Simulation summary

3C-SiC in F-43m, O on C's site next to a vacancy of C, 3C polytype, charge +1, spin 1/2, about Cs symmetry, nucleus: Si with 2 C at 2.02 Å and 3 Si at 2.35 to 2.63 Å, 2.63 Å from the atom with the most spin
functional: hybrid DFT (HSE06)
remark: the isotropic part lacks core polarization
principal ²⁹Si hyperfine value (smallest in size): 79.0 MHz
principal ²⁹Si hyperfine value (middle in size): 98.6 MHz
principal ²⁹Si hyperfine value (largest in size): 111 MHz

Si, Sn_Si-In_Si associate, charge 0, spin 1/2, about C3v symmetry, nucleus: Si with 4 Si at 2.35 to 2.36 Å, 3.76 Å from the atom with the most spin, mean of 3 alike
functional: hybrid DFT (HSE06)
remark: the isotropic part lacks core polarization
principal ²⁹Si hyperfine value (smallest in size): -6.25 MHz
principal ²⁹Si hyperfine value (middle in size): -6.79 MHz
principal ²⁹Si hyperfine value (largest in size): -19.5 MHz